We ran r2SCAN on V_Sn⁰ in rhombohedral TiSn3S8 [R-3m] (supercell of 24 atoms) and found that its mean outward shift of the defect site's first shell of neighbours is -0.168 Å and its largest shift of a host atom is 0.844 Å.